DFT results

cinnabar-type mercury telluride, V_Hg by HSE06 (remark: further charges may be stable) -> transition level above valence band (+2/0) 0.07 eV, transition level below conduction band (+2/0) 0.88 eV, transition level above valence band (0/-2) 0.37 eV, transition level below conduction band (0/-2) 0.59 eV
baddeleyite (zirconia), Ge_Zr–Cl_O pair by PBE0 (remark: Cl_O–Ge_Zr(+5) may not be converged; the host may rearrange around Cl_O–Ge_Zr(+5)) -> transition level above valence band (+5/+1) 0.78 eV